Computed values

ZrRh3B (space group Pm-3m) was studied in DFT-r2SCAN, where its modulus of rigidity equals 106 GPa and its Young's modulus E equals 276 GPa.
Within DFT-r2SCAN, Zn$_{2}$SiSe$_{4}$ (space group I$\bar{4}$2m, tetragonal) is found to have a theoretical density of 4.69 g cm⁻³, an E$_{compound}$ − E$_{competing}$ phases of 12 meV/atom and a crystal binding energy relative to isolated atoms of 3.23 eV per atom.
Ba$_{2}$TiSnO$_{6}$ (space group Fm$\bar{3}$m, cubic) was studied in r²SCAN with the gap of HSE06, with independent particles, where its highest principal refractive index n$_{max}$ (λ → ∞) equals 2.11 and its E$_{0}$ (Wemple-DiDomenico model) equals 8.4 eV.
Ti$_{3}$C$_{2}$N (space group Immm, orthorhombic) was studied in phonons alone in r²SCAN, at 300 K, where its electron λ$_{mfp}$ (300 K, r2SCAN) equals 9.1 nm.